crystal & case & theory & remark & lowest unoccupied level of the slab (after the step, with any gaseous product gone, relative to vacuum) [eV] \\
\hline
2×1-reconstructed Si(001) with all other surface sites terminated by H & reaction Ga(CH3)2* + H* → GaCH3* + CH4(g) (elimination from an adsorbed fragment; the group's CH3 leaves with the other site's H) at neighbouring atoms of two dimers in one row (Ge-Ga(CH3)2 and Ge-H), 2.36 nm² cell & r²SCAN+rVV10 & its k-points omit Γ, so the gap may be too wide & -3.27 \\
Ge(100)-2×1 with the dangling bond of every dimer atom saturated by one H & etch step (*Ge)2(*GeH)GeH + NF2(g) → (*Ge)2(*GeH)Ge• + NHF2(g) (NF2• taking H), 1.28 nm² cell & r²SCAN+rVV10 & its k-points omit Γ, so the gap may be too wide & -4.18 \\
dehydroxylated α-quartz SiO$_{2}$(0001) with siloxane bridges & etch step (*O)2SiF2 + HF(g) + HF(g) → (*O)SiF3 + *OH + HF(g) (HF breaking the Si-O back bond, with a second HF as the proton's relay; once the site has reacted with 2 HF), 1.44 nm² cell & HSE06-D3(BJ)//r²SCAN+rVV10 & one edge is a state of the slab's back & -2.13 \\
(0001) face of β-Si$_{3}$N$_{4}$ bearing 6.0 NH$_{2}$ and 6.0 NH per 100 Å² & reaction Si-N-H* + AlMe3 → Si-N-AlMe2* + CH4 (next cycle's ligand exchange; following N-H* + SiCl4 → N-SiCl3* + HCl and then N-SiCl3* + NH3 → N-SiCl2(NH2)* + HCl and then N-SiCl2(NH2)* + NH3 → N-SiCl(NH2)2* + HCl and then N-SiCl(NH2)2* + NH3 → N-Si(NH2)3* + HCl; the grafted Si is bonded to one NH of the surface), 1.50 nm² cell & HSE06-D3(BJ)//r²SCAN+rVV10 & - & -0.99 \\